DFT-r2SCAN gives Zr2FePtBi2 intermetallic [I-42d] (T/K = 300) a phonon frequency below which 50% of the heat is carried for a grain size of 100 nm of 58 cm⁻¹ and a phonon frequency below which 90% of the heat is carried for a grain size of 100 nm of 128 cm⁻¹.
DFT-r2SCAN predicts that CuCoPtS4 [Imma] (at 600 K) has a phononic part of the thermal conductivity for heat flow along the crystallographic a axis of 9.0 W/(m·K), a lattice thermal conductivity along the b axis of 10 W/(m·K) and a lattice part of the thermal conductivity along c of 8.4 W/(m·K).
r2SCAN+rVV10 predicts that β-ReCl4 has a vibrational free energy at 50 K of 35 meV atom⁻¹, a vibrational free energy at 100 K of 31 meV atom⁻¹, a vibrational free energy at 200 K of 12 meV atom⁻¹, a vibrational free energy at 298 K of -17 meV atom⁻¹, a vibrational free energy at 600 K of -148 meV atom⁻¹ and a vibrational free energy at 1000 K of -381 meV atom⁻¹.
r2SCAN+SOC predicts that holes in hafnium titanium oxide (HfTiO4) [P-1] has a thermopower S with 1e+18 carriers/cm³ at 900 K of 858 μV/K, a thermopower S with 1e+19 carriers/cm³ at 900 K of 660 μV/K, a thermopower S with 1e+20 carriers/cm³ at 900 K of 462 μV/K and a thermopower S with 1e+21 carriers/cm³ at 900 K of 270 μV/K.
DFT-HSE06 predicts that potassium phosphide (KP) [P2_12_12_1] has a clamped-ion dielectric permittivity ε(∞) of 5.45, an optical refractive index of 2.33, a refractive index anisotropy (Δn) of 0.577, a reflectivity below the band gap of 0.160 and an electronic polarisability of 7.76 Å³ per formula unit.
DFT-HSE06 gives electrons in BaSmCuS3 [Cmcm] a highest power factor normalised by the relaxation time at 300 K of 3.5 ×10¹⁰ W/(m K² s), a highest power factor normalised by the relaxation time at 600 K of 9.8 ×10¹⁰ W/(m K² s) and a highest power factor normalised by the relaxation time at 900 K of 18 ×10¹⁰ W/(m K² s).
HSE06+SOC gives conduction electrons in IrPTe [P2_13] a highest power factor normalised by the relaxation time at 300 K of 3.1 ×10¹⁰ W/(m K² s), a highest power factor normalised by the relaxation time at 600 K of 8.4 ×10¹⁰ W/(m K² s) and a highest power factor normalised by the relaxation time at 900 K of 20 ×10¹⁰ W/(m K² s).
DFT-r2SCAN gives BaAlGeF [P4/nmm] a Ba c-axis RMS displacement at 298 K of 0.105 Å, a root mean square atomic displacement (Ba, ⊥ c, 298 K) of 0.093 Å, an Al c-axis RMS displacement at 298 K of 0.105 Å, a root mean square atomic displacement (Al, ⊥ c, 298 K) of 0.089 Å, a Ge c-axis RMS displacement at 298 K of 0.095 Å and a root mean square atomic displacement (Ge, ⊥ c, 298 K) of 0.091 Å.